| crystal | space group | case | theory | remark | result |
|---|---|---|---|---|---|
| MgIr2Ge | Cmcm | - | DFT (r2SCAN) | - | quadrupole coupling size (Ir) 91.6 MHz; highest NQR line (Ir) 48.3 MHz |
| Ca3BiAs | Pmmn | holes | r²SCAN + SOC | The undoped crystal's own electrons and holes change the coefficient by 10 μV/K or more up to 10¹⁹ per cm³ at 900 K, and the second set's often at heavier doping and lower temperature too. Those values, of which some even have their sign reversed, hang on the gap, and on giving electrons and holes the same relaxation time. r2SCAN usually makes a gap too narrow. HSE06 gives these bands a gap of 0.90 eV | Seebeck coefficient at 900 K (doping 1e+18 per cm³) -4 μV/K |
| GeIrMn3 | P213 | - | DFT (r2SCAN) | - | field gradient Vzz (Ir) 6.81 ×10²¹ V/m²; field gradient's asymmetry (Ir) 0.93 |
| FeGeV2 | P21/m | - | r²SCAN + SOC | - | orbital moments (spins along c, Fe) 0.051 μB; orbital moments (spins along b, Fe) 0.047 μB |
| BaNb2O6 | Pbam | V_{Nb}, optimal growth conditions for forming the defect | r²SCAN with HSE06 band edges | - | formation energy with Fermi level at valence band top (charge +3) 3.01 eV; formation energy with Fermi level at valence band top (charge +2) 3.71 eV; formation energy with Fermi level at valence band top (charge 0) 5.88 eV; formation energy with Fermi level at valence band top (charge -1) 7.74 eV; formation energy with Fermi level at valence band top (charge -2) 9.77 eV; formation energy with Fermi level at valence band top (charge -3) 11.70 eV |
| Cu2MnSe8Ti3 | R-3m | - | r²SCAN + SOC | - | magnetic anisotropy constant -0.20 MJ/m³; magnetic anisotropy energy -0.37 meV per magnetic atom |
| GeS2Sr | Pmc21 | - | DFT (r2SCAN) | - | rms displacement along one axis at 298 K (Sr) 0.100 Å; rms displacement along one axis at 298 K (Ge) 0.106 Å; rms displacement along one axis at 298 K (S) 0.103 Å |
| Co2TiZr | P4/mmm | - | r²SCAN + SOC | - | orbital moments (spins along c, Zr) -0.010 μB; orbital moments (spins along a, Zr) -0.007 μB; orbital moments (spins along a, Ti) -0.016 μB |
| Rb6Au2OBr2 | C2/m | 197Au Mössbauer spectrum | r²SCAN+rVV10 | - | quadrupole splitting (Au) -0.27 mm/s; field gradient Vzz (Au) -2.56 ×10²¹ V/m²; field gradient's asymmetry (Au) 0.03 |
| α-N4Si3 | - | Si_{i} | r²SCAN with HSE06 band edges | - | transition level below conduction band (-2/-4) 0.05 eV |
| BaCuO6Te2 | C2/c | - | DFT (r2SCAN) | - | rms displacement at 298 K (Te, a) 0.109 Å; rms displacement at 298 K (O, a) 0.148 Å |
| Mn2MoP | Cmcm | - | r²SCAN + SOC | - | orbital moments (spins along a, Mn) 0.026 μB; orbital moments (spins along c, Mn) 0.023 μB |
| Rb6InS4 | P63mc | - | r²SCAN+rVV10 | - | energy above hull 24 meV/atom; cohesive energy 3.00 eV/atom; density 3.32 g/cm³ |
| Au2YZn6 | P4/mmm | Mössbauer hyperfine parameters of 197Au | DFT (r2SCAN) | - | quadrupole splitting (Au) -1.73 mm/s; field gradient Vzz (Au) -16.4 ×10²¹ V/m²; field gradient's asymmetry (Au) 0.00 |
| BrNNp | P4/nmm | - | r²SCAN+rVV10 | - | energy of formation -1.84 eV per atom |
| interface between Ir(001) and lithium niobate-structured LiTaO3(11−20) | - | - | r²SCAN+rVV10 with HSE06 band edges | - | electron barrier 1.96 eV |
| Ga13Nb5 | Cmmm | free carriers (electrons) | HSE06 + SOC | - | Seebeck coefficient at 300 K (doping 1e+21 per cm³) 9 μV/K |
| MgO4Ru | P2/c | - | DFT (r2SCAN) | With all its spins parallel, the crystal lies 55 meV per spin above this order in r2SCAN, which is far more than in the model. So its spins don't follow the model, and none of these values can be relied on | Curie Weiss temperature -102 K |
| CoIrRu | Imm2 | Mössbauer hyperfine parameters of 193Ir | DFT (r2SCAN) | - | quadrupole splitting (Ir) -0.93 mm/s; field gradient Vzz (Ir) -6.00 ×10²¹ V/m²; field gradient's asymmetry (Ir) 0.25 |
| MnNiP | P-62m | - | r²SCAN + SOC | - | orbital moments (spins along c, Mn) 0.008 μB; orbital moments (spins along a, Mn) 0.004 μB |
| Ir2RuZr | P4/mmm | - | DFT (r2SCAN) | - | field gradient Vzz (Ru) 0.47 ×10²¹ V/m²; field gradient's asymmetry (Ru) 0.00 |
| CaHf4O12Sr3 | Pm | V_{Hf}, Wyckoff 2c, x = 0.49, y = 0.25, z = 0.97, in the chemical potential limit that most favors the defect | r²SCAN with HSE06 band edges | - | formation energy with Fermi level at valence band top (charge +3) 2.81 eV |
| CsHgAsO4 | P-1 | - | DFT (r2SCAN) | - | quadrupole coupling size (Hg) 420 MHz; highest NQR line (Hg) 218 MHz |
| Ca2MnO4 | Pbam | - | r²SCAN + SOC | - | orbital moments (spins along a, Mn) -0.015 μB; orbital moments (spins along b, Mn) -0.016 μB |